First-principles data

Compound	Symmetry	Case	Method	Remark	Result
trimolybdenum silicide	No. 223	vacancy-mediated lithium diffusion, Mo-site substitutional–vacancy pair, vacancy also on the Mo site	r2SCAN	not checked against measurements; activation energies built on it missed their lab check	3D migration barrier 2.45 eV; peak energy of the highest impurity–vacancy exchange step, measured from the most strongly bound impurity–vacancy pair 1.19 eV
Si(111), with one OH on each top Si atom	-	ordered monolayer of the aminosilane C10H17NSi (O-H* + R-SiMe2(NMe2) → O-SiMe2R* + HNMe2, R = phenyl), 3.13 molecules per nm², 2 per cell	rev-vdW-DF2	this kind of calculation missed its lab check; includes a rearrangement of the surface	height of the monolayer's topmost atom above that of the uncoated surface, excluding hydrogen atoms 5.3 Å